- Ba4TiSb4 (P42/nmc): r2SCAN+rVV10 average frequency weighted by the Ba partial VDOS 74 1/cm, average frequency weighted by the Ti partial VDOS 232 1/cm, average frequency weighted by the Sb partial VDOS 92 1/cm
- orthorhombic Ba2ZnF6 (No. 64), conduction electrons: r2SCAN + spin-orbit coupling peak relaxation-time-normalized power factor at 300 K 3.2 ×10¹⁰ W/(m K² s), peak relaxation-time-normalized power factor at 600 K 8.8 ×10¹⁰ W/(m K² s), peak relaxation-time-normalized power factor at 900 K 15 ×10¹⁰ W/(m K² s)
- orthorhombic CaRh2O4 (No. 62): r2SCAN meta-GGA Fröhlich polaron constant α of conduction electrons 0.833, electron polaron binding energy Ep 46 meV, electron polaron effective mass 1.2 m_e, αh 2.41, average longitudinal optical (LO) phonon energy 54 meV
- tetragonal K2SnCl6, hole carriers: r2SCAN + spin-orbit coupling Seebeck coefficient at 600 K and a carrier concentration of 1e+18 cm⁻³ 790 μV K⁻¹, Seebeck coefficient at 600 K and a carrier concentration of 1e+19 cm⁻³ 592 μV K⁻¹, Seebeck coefficient at 600 K and a carrier concentration of 1e+20 cm⁻³ 394 μV K⁻¹, Seebeck coefficient at 600 K and a carrier concentration of 1e+21 cm⁻³ 203 μV K⁻¹